Computed values

BiNa2KBr6 (R3), Zn incorporated on the Na sublattice (site 2 of 2), 1 in 6 by PBEsol+D3 (remark: doubtful: it includes the strain energy of another functional's geometry) → energy of substitution 3.49 eV
AuK2P (Cmcm), Hg incorporated on the Au sublattice, 1 in 8 by PET-MAD-S 1.6 (machine-learned potential) → energy of substitution 0.84 eV
HfSrBaS4 (Cmmm) by HISS (remark: doubtful) → effective mass of electrons 0.28 m_e
Mg2SiO4 (P-3m1), Ni substituting for Si, 1 in 6 by RS-DDH (remark: doubtful) → theoretical widest band gap in the vicinity of the Fermi level 3.495 eV [measured: undoped Mg2SiO4 (forsterite, Pnma): band gap = 8.4 eV (single crystal)]
Ga2Au2ScY (P-3m1), (11-20) slab, 4.4 Å film by DFT (PBEsol) → surface formation energy 1.47 J m⁻²
CuTi6Te2 (P-62m), (10-10) slab, 6.1 Å film by DFT (LDA) → average DOS within approximately ±0.2 eV of the Fermi level 1.791 states/eV per atom
BiSnAg2Au2 (I4mm), neutral Bi vacancy defect, 30-atom cell by DFT (PBEsol) → average DOS within approximately ±0.4 eV of the Fermi level 0.352 states/eV per atom
USb (Fm-3m), neutral Sb self-interstitial, 32-atom cell, Sb-rich by optPBE-vdW (remark: doubtful: it includes the strain energy of another functional's geometry) → energy of formation 2.45 eV
In4SiCS2 (I-42m) by DFT (LDA) → formation energy -0.03 eV per atom
Al3Ca2Si4 (P21), neutral Al vacancy defect (7-fold site), 36-atom cell, from the pure elements by hybrid DFT (HSE06) (remark: doubtful: it includes the strain energy of another functional's geometry) → energy of formation -0.19 eV
Al12Ga3Zn (P4/mmm), neutral Ga vacancy defect (site 2 of 2), 32-atom cell, from the pure elements by MACE-MPA-0 (machine-learned potential) → energy of formation 0.71 eV
Ga3Y4Mg (P4/mmm), Cd incorporated on the Mg sublattice, 1 in 4 by hybrid DFT (HSE06) → energy of substitution -0.50 eV
Ba3ScTi2O9 (P-3m1), neutral Ba vacancy (site 1 of 2), 30-atom cell by SOGGA (remark: doubtful: a missing or small moment may come from starting with too little spin, or none) → average DOS within approximately ±0.4 eV of the Fermi level 0.679 states/eV per atom, cell spin magnetic moment 0.000 Bohr magnetons, largest local magnetic moment (spin contribution) 0.000 Bohr magnetons
Mg2Zn6Se3STe4 (Fmm2) by SevenNet-l3i5 (machine-learned potential) → bulk modulus 49 GPa
Sc7Ge2Te2 (Imm2), neutral Ge self-interstitial, 33-atom cell, from the pure elements by PET-OMat-S (machine-learned potential) → energy of formation -0.13 eV
Pt2YCa (P4/mmm), neutral Ca-on-Y antisite, 32-atom cell by BEEF-vdW → average DOS within approximately ±0.4 eV of the Fermi level 0.411 states/eV per atom